Relaxed structures from a DFT study of B at the Σ17 (410)[001] symmetric tilt grain boundary in fcc Cu

They can include metastable forms and reference structures, such as a clean host or a free molecule. Learned potentials proposed many of the starting structures, and made any amorphous part.

A periodic cell (BCu161), relaxed in r2SCAN with the first 27 atoms held:
162
Lattice="5.3635 -7.3714 0 5.3635 7.3714 0 0 0 23.923" pbc="T T T"
Cu 3.576 -4.219 0
Cu 7.151 -4.219 0
Cu 1.788 -2.368 0
Cu 5.363 -2.368 0
Cu 8.939 -2.368 0
Cu 3.576 -0.563 0
Cu 7.151 -0.563 0
Cu 5.363 3.152 0
Cu 5.363 6.808 0
Cu 5.363 -5.794 1.153
Cu 3.576 1.577 1.153
Cu 7.151 1.577 1.153
Cu 1.788 -0.205 1.53
Cu 5.363 -0.205 1.53
Cu 8.939 -0.205 1.53
Cu 3.576 -2.046 1.851
Cu 7.151 -2.046 1.851
Cu 5.363 5.325 1.851
Cu 3.576 -2.046 22.072
Cu 7.151 -2.046 22.072
Cu 5.363 5.325 22.072
Cu 1.788 -0.205 22.393
Cu 5.363 -0.205 22.393
Cu 8.939 -0.205 22.393
Cu 5.363 -5.794 22.77
Cu 3.576 1.577 22.77
Cu 7.151 1.577 22.77
Cu 5.363 -3.657 2.203
Cu 3.577 3.714 2.202
Cu 7.151 3.714 2.204
Cu 1.789 2.014 2.74
Cu 5.366 2.013 2.743
Cu 8.937 2.014 2.743
Cu 5.363 -7.168 3.213
Cu 3.577 0.203 3.213
Cu 7.153 0.205 3.217
Cu 1.789 -1.538 3.627
Cu 5.366 -1.536 3.624
Cu 8.943 -1.536 3.624
Cu 3.577 -3.234 4.04
Cu 7.154 -3.233 4.035
Cu 5.366 4.137 4.04
Cu 5.367 -4.947 4.447
Cu 3.578 2.424 4.447
Cu 7.154 2.426 4.459
Cu 1.79 0.673 4.904
Cu 5.364 0.675 4.912
Cu 8.946 0.676 4.914
Cu 3.581 -1.072 5.376
Cu 7.157 -1.072 5.374
Cu 5.368 6.299 5.375
Cu 5.371 -2.798 5.798
Cu 3.581 4.573 5.798
Cu 7.157 4.574 5.811
Cu 3.589 -4.516 6.21
Cu 7.157 -4.515 6.202
Cu 5.361 2.855 6.209
Cu 5.379 -6.232 6.631
Cu 3.572 1.14 6.63
Cu 7.156 1.129 6.633
Cu 1.796 -0.612 7.086
Cu 5.369 -0.619 7.092
Cu 8.948 -0.62 7.093
Cu 7.16 -2.385 7.545
Cu 3.609 -2.372 7.564
Cu 5.348 5 7.565
Cu 5.391 -4.066 7.987
Cu 3.564 3.306 7.985
Cu 7.159 3.271 7.956
Cu 1.795 1.632 8.389
Cu 5.35 1.588 8.375
Cu 8.969 1.587 8.375
Cu 3.577 -0.15 8.771
Cu 7.161 -0.157 8.776
Cu 5.38 7.221 8.771
Cu 1.799 -1.987 9.21
Cu 5.433 -1.952 9.311
Cu 8.888 -1.956 9.317
Cu 3.597 -3.693 9.792
Cu 5.364 3.679 9.792
Cu 7.163 2.066 10.124
Cu 5.432 -5.246 10.154
Cu 7.156 -3.38 10.216
Cu 3.525 2.126 10.152
Cu 1.799 0.239 10.423
Cu 5.361 0.2 10.434
Cu 8.964 0.199 10.436
B 7.159 -1.255 10.554
Cu 3.544 -1.56 10.808
Cu 5.42 5.811 10.808
Cu 7.161 0.417 11.903
Cu 7.162 4.186 11.949
Cu 5.389 -6.805 11.958
Cu 5.181 -3.273 12.031
Cu 3.573 0.567 11.956
Cu 5.434 2.281 11.959
Cu 8.889 2.281 11.96
Cu 1.797 2.358 12.044
Cu 3.782 4.101 12.016
Cu 7.168 -1.844 12.593
Cu 3.541 -1.587 13.113
Cu 5.416 5.784 13.112
Cu 5.374 0.139 13.447
Cu 8.946 0.139 13.446
Cu 1.798 0.203 13.509
Cu 5.345 -5.346 13.823
Cu 3.612 2.025 13.821
Cu 7.159 1.952 13.783
Cu 3.545 -3.735 14.137
Cu 5.409 3.636 14.135
Cu 7.161 -3.729 14.16
Cu 5.421 -2.06 14.581
Cu 8.9 -2.058 14.584
Cu 1.795 -2.009 14.722
Cu 7.159 -0.294 15.059
Cu 3.602 -0.215 15.153
Cu 5.353 7.158 15.152
Cu 5.391 1.508 15.546
Cu 8.925 1.509 15.546
Cu 1.797 1.536 15.574
Cu 5.359 -4.14 15.975
Cu 3.596 3.231 15.974
Cu 7.157 3.226 15.959
Cu 3.604 -2.419 16.369
Cu 7.159 -2.438 16.38
Cu 5.349 4.952 16.369
Cu 1.793 -0.661 16.844
Cu 5.389 -0.69 16.814
Cu 8.926 -0.69 16.814
Cu 5.355 -6.295 17.296
Cu 3.594 1.076 17.297
Cu 7.156 1.056 17.272
Cu 3.571 -4.564 17.717
Cu 7.156 -4.566 17.729
Cu 5.378 2.807 17.717
Cu 5.367 -2.845 18.137
Cu 3.58 4.526 18.137
Cu 7.155 4.537 18.12
Cu 3.587 -1.112 18.551
Cu 7.155 -1.12 18.559
Cu 5.359 6.259 18.55
Cu 1.791 0.637 19.01
Cu 5.374 0.63 19.005
Cu 8.935 0.63 19.005
Cu 5.359 -4.983 19.471
Cu 3.583 2.388 19.472
Cu 7.154 2.387 19.462
Cu 3.573 -3.26 19.888
Cu 7.152 -3.264 19.895
Cu 5.369 4.112 19.888
Cu 1.789 -1.555 20.296
Cu 5.365 -1.56 20.304
Cu 8.94 -1.561 20.303
Cu 5.362 -7.187 20.709
Cu 3.579 0.184 20.709
Cu 7.152 0.184 20.711
Cu 1.788 1.995 21.176
Cu 5.367 1.996 21.175
Cu 8.937 1.995 21.174
Cu 5.362 -3.666 21.72
Cu 3.577 3.705 21.719
Cu 7.152 3.706 21.713

A periodic cell (BCu161), relaxed in r2SCAN with the first 27 atoms held:
162
Lattice="5.3635 -7.3714 0 5.3635 7.3714 0 0 0 23.923" pbc="T T T"
Cu 3.576 -4.219 0
Cu 7.151 -4.219 0
Cu 1.788 -2.368 0
Cu 5.363 -2.368 0
Cu 8.939 -2.368 0
Cu 3.576 -0.563 0
Cu 7.151 -0.563 0
Cu 5.363 3.152 0
Cu 5.363 6.808 0
Cu 5.363 -5.794 1.153
Cu 3.576 1.577 1.153
Cu 7.151 1.577 1.153
Cu 1.788 -0.205 1.53
Cu 5.363 -0.205 1.53
Cu 8.939 -0.205 1.53
Cu 3.576 -2.046 1.851
Cu 7.151 -2.046 1.851
Cu 5.363 5.325 1.851
Cu 3.576 -2.046 22.072
Cu 7.151 -2.046 22.072
Cu 5.363 5.325 22.072
Cu 1.788 -0.205 22.393
Cu 5.363 -0.205 22.393
Cu 8.939 -0.205 22.393
Cu 5.363 -5.794 22.77
Cu 3.576 1.577 22.77
Cu 7.151 1.577 22.77
Cu 5.363 -3.661 2.192
Cu 3.576 3.711 2.19
Cu 7.152 3.71 2.192
Cu 1.787 2.007 2.73
Cu 5.365 2.007 2.729
Cu 8.94 2.006 2.73
Cu 5.364 -7.18 3.202
Cu 3.576 0.191 3.203
Cu 7.153 0.191 3.2
Cu 1.791 -1.552 3.61
Cu 5.365 -1.553 3.609
Cu 8.941 -1.553 3.608
Cu 3.576 -3.252 4.022
Cu 7.151 -3.252 4.019
Cu 5.368 4.119 4.019
Cu 5.362 -4.968 4.431
Cu 3.578 2.406 4.424
Cu 7.158 2.402 4.431
Cu 8.941 0.65 4.888
Cu 1.789 0.651 4.886
Cu 5.369 0.651 4.882
Cu 3.581 -1.101 5.349
Cu 7.156 -1.1 5.343
Cu 5.366 6.271 5.345
Cu 5.365 -2.827 5.773
Cu 3.582 4.543 5.768
Cu 7.158 4.543 5.774
Cu 3.58 -4.549 6.183
Cu 7.151 -4.549 6.17
Cu 5.378 2.819 6.169
Cu 5.362 -6.273 6.599
Cu 3.584 1.1 6.587
Cu 7.161 1.095 6.604
Cu 1.793 -0.652 7.049
Cu 5.372 -0.647 7.046
Cu 8.945 -0.653 7.058
Cu 3.58 -2.413 7.531
Cu 7.16 -2.409 7.503
Cu 5.374 4.957 7.51
Cu 5.359 -4.12 7.938
Cu 3.595 3.239 7.911
Cu 7.168 3.247 7.942
Cu 1.793 1.548 8.318
Cu 5.375 1.55 8.335
Cu 8.942 1.552 8.355
Cu 3.583 -0.182 8.726
Cu 5.369 7.166 8.735
Cu 7.16 -0.206 8.751
Cu 1.791 -1.993 9.202
Cu 5.382 -1.992 9.187
Cu 8.954 -2.022 9.203
Cu 7.173 -3.725 9.709
Cu 5.38 3.654 9.766
Cu 3.588 -3.713 9.861
Cu 5.386 -5.363 10.076
Cu 3.583 2.047 10.092
Cu 7.147 2.001 10.099
Cu 1.798 0.229 10.401
Cu 5.364 0.199 10.416
Cu 8.954 0.176 10.43
Cu 7.181 -1.612 10.793
Cu 3.587 -1.518 10.785
Cu 5.37 5.801 10.797
Cu 5.401 -6.817 11.958
B 3.695 -3.16 11.967
Cu 7.142 0.498 11.959
Cu 3.568 0.59 11.958
Cu 8.945 2.236 11.961
Cu 5.355 2.318 11.96
Cu 1.789 2.4 11.962
Cu 3.597 4.207 11.951
Cu 6.983 4.184 11.953
Cu 7.181 -1.62 13.123
Cu 3.576 -1.518 13.138
Cu 5.371 5.795 13.12
Cu 1.796 0.233 13.519
Cu 5.362 0.198 13.501
Cu 8.953 0.173 13.487
Cu 5.383 -5.364 13.842
Cu 3.584 2.045 13.827
Cu 7.147 1.998 13.82
Cu 3.588 -3.713 14.069
Cu 7.172 -3.729 14.212
Cu 5.383 3.651 14.157
Cu 1.788 -1.993 14.724
Cu 5.378 -1.994 14.731
Cu 8.954 -2.025 14.716
Cu 3.581 -0.182 15.193
Cu 7.159 -0.207 15.166
Cu 5.366 7.163 15.183
Cu 1.791 1.547 15.605
Cu 5.376 1.547 15.586
Cu 8.943 1.549 15.567
Cu 5.358 -4.124 15.982
Cu 3.594 3.236 16.009
Cu 7.167 3.244 15.979
Cu 3.58 -2.413 16.39
Cu 7.16 -2.41 16.414
Cu 5.372 4.955 16.411
Cu 1.791 -0.652 16.873
Cu 8.943 -0.653 16.863
Cu 5.371 -0.648 16.875
Cu 5.362 -6.277 17.322
Cu 3.583 1.098 17.334
Cu 7.16 1.092 17.317
Cu 3.58 -4.55 17.74
Cu 7.151 -4.549 17.751
Cu 5.378 2.818 17.753
Cu 5.364 -2.829 18.147
Cu 7.158 4.542 18.147
Cu 3.581 4.541 18.153
Cu 3.579 -1.102 18.573
Cu 7.156 -1.101 18.578
Cu 5.365 6.271 18.576
Cu 8.941 0.649 19.032
Cu 1.789 0.65 19.035
Cu 5.37 0.65 19.038
Cu 5.362 -4.969 19.491
Cu 3.578 2.405 19.497
Cu 7.158 2.401 19.492
Cu 3.576 -3.252 19.901
Cu 7.151 -3.253 19.903
Cu 5.369 4.12 19.903
Cu 1.79 -1.552 20.311
Cu 5.364 -1.553 20.311
Cu 8.941 -1.553 20.312
Cu 5.363 -7.179 20.721
Cu 3.577 0.192 20.719
Cu 7.153 0.191 20.723
Cu 1.787 2.006 21.192
Cu 5.366 2.007 21.193
Cu 8.94 2.007 21.193
Cu 5.363 -3.661 21.729
Cu 3.576 3.711 21.73
Cu 7.152 3.71 21.731

A slab (BCu162), relaxed in r2SCAN with the first 27 atoms held:
163
Lattice="5.3635 -7.3714 0 5.3635 7.3714 0 0 0 35.94" pbc="T T F"
Cu 3.577 -2.036 16.774
Cu 7.152 -2.036 16.774
Cu 5.364 5.335 16.774
Cu 1.789 -0.191 17.088
Cu 5.364 -0.191 17.088
Cu 8.94 -0.191 17.088
Cu 5.364 -5.777 17.466
Cu 3.577 1.594 17.466
Cu 7.152 1.594 17.466
Cu 3.577 -4.198 18.611
Cu 7.152 -4.198 18.611
Cu 1.789 -2.352 18.621
Cu 5.364 -2.352 18.621
Cu 8.94 -2.352 18.621
Cu 3.577 -0.542 18.62
Cu 7.152 -0.542 18.62
Cu 5.364 3.173 18.611
Cu 5.364 6.829 18.62
Cu 5.364 -5.769 19.77
Cu 3.577 1.602 19.77
Cu 7.152 1.602 19.77
Cu 1.789 -0.186 20.148
Cu 5.364 -0.186 20.148
Cu 8.94 -0.186 20.148
Cu 3.577 -2.028 20.471
Cu 7.152 -2.028 20.471
Cu 5.364 5.343 20.471
Cu 5.372 -6.645 6.46
Cu 3.878 0.544 6.471
Cu 6.872 0.544 6.47
B 5.374 -1.074 6.768
Cu 1.872 2.361 6.823
Cu 8.874 2.361 6.822
Cu 5.376 2.476 6.854
Cu 5.373 -3.188 7.11
Cu 3.598 4.129 7.253
Cu 7.151 4.132 7.254
Cu 3.57 -1.567 7.599
Cu 7.179 -1.571 7.593
Cu 5.373 5.866 7.612
Cu 1.836 0.186 7.983
Cu 8.909 0.185 7.984
Cu 5.377 0.268 8.296
Cu 5.371 -5.368 8.462
Cu 3.587 1.972 8.52
Cu 7.164 1.974 8.521
Cu 3.594 -3.669 8.923
Cu 7.152 -3.669 8.919
Cu 5.375 3.729 8.958
Cu 1.797 -1.918 9.359
Cu 5.374 -1.95 9.395
Cu 8.951 -1.919 9.357
Cu 3.55 -0.199 9.839
Cu 7.197 -0.2 9.841
Cu 5.373 7.185 9.775
Cu 1.783 1.528 10.229
Cu 8.963 1.528 10.23
Cu 5.371 1.58 10.319
Cu 5.373 -4.117 10.66
Cu 3.57 3.274 10.68
Cu 7.173 3.271 10.68
Cu 3.58 -2.378 11.103
Cu 7.164 -2.378 11.105
Cu 5.372 4.998 11.111
Cu 1.78 -0.64 11.546
Cu 5.37 -0.628 11.549
Cu 8.962 -0.642 11.545
Cu 5.37 -6.273 11.988
Cu 3.566 1.106 12
Cu 7.172 1.106 11.999
Cu 3.59 -4.541 12.419
Cu 7.15 -4.542 12.418
Cu 5.369 2.847 12.445
Cu 5.37 -2.81 12.828
Cu 3.577 4.555 12.845
Cu 7.162 4.558 12.847
Cu 3.578 -1.078 13.267
Cu 7.159 -1.079 13.267
Cu 5.368 6.287 13.275
Cu 1.786 0.663 13.721
Cu 5.368 0.67 13.72
Cu 8.949 0.662 13.721
Cu 5.368 -4.958 14.172
Cu 3.574 2.413 14.175
Cu 7.161 2.414 14.174
Cu 3.587 -3.238 14.589
Cu 7.147 -3.238 14.589
Cu 5.366 4.136 14.599
Cu 1.794 -1.539 15.007
Cu 5.366 -1.535 14.999
Cu 8.939 -1.538 15.007
Cu 5.366 -7.167 15.419
Cu 3.578 0.207 15.415
Cu 7.153 0.207 15.415
Cu 1.788 2.02 15.881
Cu 5.366 2.022 15.883
Cu 8.942 2.019 15.881
Cu 5.364 -3.647 16.424
Cu 3.574 3.723 16.418
Cu 7.155 3.723 16.418
Cu 5.364 -3.642 20.82
Cu 3.578 3.73 20.821
Cu 7.151 3.73 20.822
Cu 1.79 2.025 21.354
Cu 5.365 2.025 21.356
Cu 8.94 2.025 21.355
Cu 5.365 -7.158 21.819
Cu 3.577 0.213 21.818
Cu 7.152 0.213 21.819
Cu 1.79 -1.531 22.236
Cu 5.365 -1.532 22.235
Cu 8.94 -1.531 22.236
Cu 3.577 -3.234 22.647
Cu 7.152 -3.234 22.648
Cu 5.365 4.138 22.65
Cu 5.366 -4.95 23.062
Cu 3.578 2.421 23.064
Cu 7.153 2.421 23.064
Cu 1.792 0.674 23.514
Cu 5.366 0.673 23.514
Cu 8.942 0.674 23.514
Cu 3.58 -1.072 23.967
Cu 7.155 -1.072 23.967
Cu 5.368 6.3 23.966
Cu 5.369 -2.804 24.403
Cu 3.581 4.568 24.403
Cu 7.157 4.568 24.403
Cu 3.582 -4.525 24.815
Cu 7.158 -4.525 24.815
Cu 5.37 2.846 24.816
Cu 5.37 -6.253 25.241
Cu 3.583 1.118 25.243
Cu 7.158 1.119 25.242
Cu 1.795 -0.624 25.691
Cu 5.371 -0.624 25.692
Cu 8.946 -0.624 25.691
Cu 3.584 -2.36 26.14
Cu 7.158 -2.36 26.14
Cu 5.371 5.011 26.139
Cu 5.371 -4.079 26.572
Cu 3.583 3.292 26.572
Cu 7.159 3.292 26.572
Cu 1.795 1.574 26.98
Cu 5.37 1.574 26.98
Cu 8.946 1.575 26.98
Cu 3.583 -0.177 27.397
Cu 7.158 -0.177 27.396
Cu 5.37 7.194 27.396
Cu 1.795 -1.97 27.902
Cu 5.37 -1.97 27.903
Cu 8.946 -1.97 27.902
Cu 3.583 -3.679 28.322
Cu 7.159 -3.679 28.322
Cu 5.371 3.693 28.321
Cu 5.37 -5.403 28.678
Cu 3.583 1.969 28.678
Cu 7.158 1.969 28.678
Cu 1.795 0.255 29.066
Cu 5.371 0.255 29.067
Cu 8.946 0.255 29.066
Cu 3.583 -1.431 29.455
Cu 7.158 -1.432 29.455
Cu 5.371 5.939 29.454

A slab (BCu161), relaxed in r2SCAN with the first 27 atoms held:
162
Lattice="5.3635 -7.3714 0 5.3635 7.3714 0 0 0 35.94" pbc="T T F"
Cu 3.577 -2.036 16.774
Cu 7.152 -2.036 16.774
Cu 5.364 5.335 16.774
Cu 1.789 -0.191 17.088
Cu 5.364 -0.191 17.088
Cu 8.94 -0.191 17.088
Cu 5.364 -5.777 17.466
Cu 3.577 1.594 17.466
Cu 7.152 1.594 17.466
Cu 3.577 -4.198 18.611
Cu 7.152 -4.198 18.611
Cu 1.789 -2.352 18.621
Cu 5.364 -2.352 18.621
Cu 8.94 -2.352 18.621
Cu 3.577 -0.542 18.62
Cu 7.152 -0.542 18.62
Cu 5.364 3.173 18.611
Cu 5.364 6.829 18.62
Cu 5.364 -5.769 19.77
Cu 3.577 1.602 19.77
Cu 7.152 1.602 19.77
Cu 1.789 -0.186 20.148
Cu 5.364 -0.186 20.148
Cu 8.94 -0.186 20.148
Cu 3.577 -2.028 20.471
Cu 7.152 -2.028 20.471
Cu 5.364 5.343 20.471
Cu 5.374 -6.651 6.476
Cu 3.587 0.721 6.476
Cu 7.162 0.722 6.474
Cu 1.799 2.409 6.863
Cu 5.375 2.409 6.863
Cu 8.95 2.409 6.862
Cu 5.374 -3.243 7.258
Cu 3.586 4.128 7.258
Cu 7.162 4.129 7.257
Cu 3.587 -1.517 7.619
Cu 7.162 -1.517 7.619
Cu 5.374 5.854 7.619
Cu 1.798 0.188 8.034
Cu 5.375 0.189 8.034
Cu 8.949 0.189 8.034
Cu 5.374 -5.395 8.532
Cu 3.586 1.977 8.532
Cu 7.162 1.977 8.531
Cu 3.587 -3.641 8.948
Cu 7.162 -3.641 8.949
Cu 5.374 3.73 8.949
Cu 1.8 -1.917 9.368
Cu 5.376 -1.916 9.368
Cu 8.951 -1.916 9.368
Cu 3.587 -0.196 9.807
Cu 7.162 -0.195 9.808
Cu 5.374 7.176 9.807
Cu 1.798 1.533 10.246
Cu 5.374 1.533 10.246
Cu 8.949 1.533 10.246
Cu 5.374 -4.102 10.68
Cu 3.587 3.27 10.68
Cu 7.162 3.27 10.679
Cu 3.586 -2.369 11.111
Cu 7.162 -2.37 11.112
Cu 5.374 5.002 11.111
Cu 1.797 -0.636 11.544
Cu 5.372 -0.636 11.545
Cu 8.948 -0.636 11.545
Cu 5.371 -6.271 11.991
Cu 3.583 1.101 11.991
Cu 7.159 1.101 11.992
Cu 3.583 -4.54 12.422
Cu 7.158 -4.54 12.422
Cu 5.371 2.831 12.422
Cu 5.369 -2.813 12.843
Cu 3.582 4.559 12.843
Cu 7.157 4.559 12.842
Cu 3.58 -1.081 13.274
Cu 7.156 -1.081 13.274
Cu 5.369 6.29 13.274
Cu 1.792 0.662 13.716
Cu 5.367 0.662 13.717
Cu 8.943 0.662 13.717
Cu 5.367 -4.96 14.173
Cu 3.58 2.411 14.172
Cu 7.155 2.412 14.173
Cu 3.578 -3.241 14.591
Cu 7.154 -3.24 14.59
Cu 5.367 4.131 14.591
Cu 1.791 -1.539 15.009
Cu 5.366 -1.539 15.007
Cu 8.942 -1.538 15.007
Cu 5.366 -7.165 15.417
Cu 3.578 0.207 15.417
Cu 7.154 0.207 15.417
Cu 1.79 2.018 15.878
Cu 5.365 2.017 15.878
Cu 8.941 2.018 15.879
Cu 5.365 -3.649 16.42
Cu 3.577 3.722 16.42
Cu 7.153 3.723 16.421
Cu 5.368 -3.641 20.822
Cu 3.573 3.731 20.823
Cu 7.152 3.733 20.811
Cu 1.79 2.026 21.356
Cu 5.362 2.025 21.353
Cu 8.944 2.026 21.353
Cu 5.368 -7.16 21.817
Cu 3.573 0.212 21.817
Cu 7.153 0.215 21.82
Cu 1.788 -1.536 22.235
Cu 5.366 -1.531 22.24
Cu 8.941 -1.531 22.239
Cu 3.583 -3.234 22.647
Cu 5.359 4.135 22.648
Cu 7.154 -3.233 22.655
Cu 7.153 2.436 23.039
Cu 5.371 -4.952 23.062
Cu 3.572 2.418 23.064
Cu 1.791 0.671 23.515
Cu 5.356 0.674 23.505
Cu 8.951 0.675 23.507
Cu 3.569 -1.077 23.967
Cu 7.155 -1.073 23.973
Cu 5.376 6.295 23.967
Cu 5.37 -2.813 24.412
Cu 3.578 4.558 24.412
Cu 7.156 4.566 24.402
Cu 3.591 -4.525 24.815
Cu 7.157 -4.534 24.83
Cu 5.358 2.847 24.815
Cu 7.156 1.155 25.18
Cu 5.377 -6.256 25.252
Cu 3.574 1.116 25.252
Cu 1.795 -0.615 25.712
Cu 5.347 -0.628 25.667
Cu 8.968 -0.631 25.667
Cu 3.583 -2.364 26.146
Cu 7.157 -2.386 26.148
Cu 5.371 5.007 26.146
Cu 5.367 -4.108 26.598
Cu 3.586 3.264 26.599
Cu 7.16 3.296 26.561
Cu 1.792 1.591 27.03
Cu 5.383 1.569 26.988
Cu 8.934 1.567 26.986
Cu 7.159 -0.144 27.229
Cu 3.616 -0.175 27.415
Cu 5.336 7.193 27.414
Cu 1.796 -1.952 27.901
Cu 5.364 -2.018 27.928
Cu 8.953 -2.025 27.932
Cu 3.568 -3.668 28.327
Cu 5.392 3.701 28.328
Cu 7.155 -3.644 28.415
Cu 5.29 -5.459 28.71
B 7.16 -1.496 28.744
Cu 3.658 1.917 28.711
Cu 7.162 2.009 28.671
Cu 5.62 0.085 29.061
Cu 8.698 0.082 29.06
Cu 1.793 0.282 29.072
Cu 3.57 -1.388 29.46
Cu 5.384 5.981 29.461

A slab (BCu161), relaxed in r2SCAN with the first 27 atoms held:
162
Lattice="5.3635 -7.3714 0 5.3635 7.3714 0 0 0 35.94" pbc="T T F"
Cu 3.577 -2.036 16.774
Cu 7.152 -2.036 16.774
Cu 5.364 5.335 16.774
Cu 1.789 -0.191 17.088
Cu 5.364 -0.191 17.088
Cu 8.94 -0.191 17.088
Cu 5.364 -5.777 17.466
Cu 3.577 1.594 17.466
Cu 7.152 1.594 17.466
Cu 3.577 -4.198 18.611
Cu 7.152 -4.198 18.611
Cu 1.789 -2.352 18.621
Cu 5.364 -2.352 18.621
Cu 8.94 -2.352 18.621
Cu 3.577 -0.542 18.62
Cu 7.152 -0.542 18.62
Cu 5.364 3.173 18.611
Cu 5.364 6.829 18.62
Cu 5.364 -5.769 19.77
Cu 3.577 1.602 19.77
Cu 7.152 1.602 19.77
Cu 1.789 -0.186 20.148
Cu 5.364 -0.186 20.148
Cu 8.94 -0.186 20.148
Cu 3.577 -2.028 20.471
Cu 7.152 -2.028 20.471
Cu 5.364 5.343 20.471
Cu 5.735 -6.129 6.429
Cu 3.227 1.246 6.423
Cu 7.164 0.761 6.476
Cu 3.592 -4.922 6.854
Cu 5.369 2.446 6.854
Cu 5.592 -3.431 7.201
Cu 3.369 3.939 7.2
Cu 7.16 4.138 7.254
B 1.8 2.393 7.363
Cu 3.619 -1.542 7.588
Cu 7.165 -1.458 7.599
Cu 5.344 5.834 7.59
Cu 5.296 0.228 7.956
Cu 9.032 0.231 7.957
Cu 1.802 0.183 8.066
Cu 7.163 1.988 8.521
Cu 5.381 -5.409 8.635
Cu 3.58 1.959 8.633
Cu 3.619 -3.631 8.927
Cu 5.34 3.74 8.926
Cu 7.163 -3.664 9.029
Cu 1.798 -1.927 9.343
Cu 5.394 -1.92 9.31
Cu 8.932 -1.919 9.309
Cu 3.605 -0.232 9.799
Cu 7.162 -0.19 9.768
Cu 5.356 7.139 9.798
Cu 5.39 1.527 10.244
Cu 8.933 1.527 10.247
Cu 1.797 1.508 10.291
Cu 5.354 -4.083 10.717
Cu 3.603 3.287 10.718
Cu 7.161 3.275 10.662
Cu 3.587 -2.372 11.107
Cu 7.16 -2.357 11.114
Cu 5.371 4.999 11.105
Cu 1.796 -0.65 11.535
Cu 5.38 -0.647 11.531
Cu 8.94 -0.647 11.53
Cu 5.36 -6.278 11.982
Cu 3.594 1.092 11.983
Cu 7.158 1.091 11.986
Cu 3.57 -4.543 12.425
Cu 7.159 -4.536 12.423
Cu 5.381 2.828 12.425
Cu 7.157 4.559 12.84
Cu 5.366 -2.807 12.857
Cu 3.586 4.565 12.855
Cu 3.581 -1.082 13.271
Cu 7.157 -1.082 13.277
Cu 5.369 6.291 13.273
Cu 1.793 0.662 13.708
Cu 5.368 0.656 13.711
Cu 8.943 0.658 13.711
Cu 5.366 -4.961 14.166
Cu 3.582 2.41 14.167
Cu 7.155 2.409 14.173
Cu 3.577 -3.241 14.593
Cu 7.155 -3.241 14.592
Cu 5.369 4.131 14.593
Cu 1.791 -1.536 15.005
Cu 5.366 -1.537 15.012
Cu 8.943 -1.537 15.011
Cu 5.367 -7.165 15.416
Cu 3.577 0.207 15.416
Cu 7.154 0.207 15.416
Cu 1.789 2.015 15.874
Cu 5.364 2.015 15.877
Cu 8.942 2.016 15.877
Cu 5.365 -3.65 16.419
Cu 3.577 3.721 16.419
Cu 7.153 3.722 16.421
Cu 5.364 -3.642 20.821
Cu 3.577 3.729 20.821
Cu 7.152 3.73 20.819
Cu 1.789 2.025 21.355
Cu 5.365 2.025 21.355
Cu 8.941 2.025 21.354
Cu 5.365 -7.158 21.818
Cu 3.577 0.213 21.818
Cu 7.153 0.213 21.818
Cu 1.789 -1.532 22.236
Cu 5.365 -1.532 22.235
Cu 8.941 -1.532 22.235
Cu 3.576 -3.234 22.648
Cu 7.152 -3.234 22.647
Cu 5.365 4.137 22.648
Cu 5.365 -4.951 23.063
Cu 3.578 2.42 23.062
Cu 7.153 2.42 23.062
Cu 1.791 0.673 23.513
Cu 5.367 0.673 23.512
Cu 8.942 0.673 23.512
Cu 3.58 -1.073 23.966
Cu 7.156 -1.073 23.965
Cu 5.367 6.299 23.966
Cu 5.369 -2.805 24.402
Cu 3.581 4.566 24.402
Cu 7.157 4.566 24.402
Cu 3.582 -4.526 24.815
Cu 7.158 -4.526 24.814
Cu 5.37 2.845 24.815
Cu 5.37 -6.254 25.241
Cu 3.583 1.118 25.241
Cu 7.158 1.118 25.242
Cu 1.795 -0.625 25.69
Cu 5.371 -0.625 25.69
Cu 8.946 -0.625 25.69
Cu 3.583 -2.361 26.139
Cu 7.159 -2.361 26.139
Cu 5.371 5.01 26.139
Cu 5.371 -4.08 26.572
Cu 3.583 3.291 26.571
Cu 7.159 3.291 26.572
Cu 1.794 1.574 26.978
Cu 5.37 1.574 26.979
Cu 8.946 1.574 26.98
Cu 3.582 -0.178 27.395
Cu 7.158 -0.178 27.396
Cu 5.37 7.193 27.395
Cu 1.794 -1.971 27.901
Cu 5.37 -1.971 27.901
Cu 8.946 -1.971 27.901
Cu 3.583 -3.679 28.321
Cu 7.158 -3.679 28.32
Cu 5.37 3.692 28.321
Cu 5.37 -5.404 28.677
Cu 3.582 1.968 28.677
Cu 7.158 1.968 28.677
Cu 1.795 0.254 29.065
Cu 5.37 0.254 29.065
Cu 8.947 0.254 29.066
Cu 3.581 -1.432 29.453
Cu 7.158 -1.433 29.453
Cu 5.37 5.939 29.454
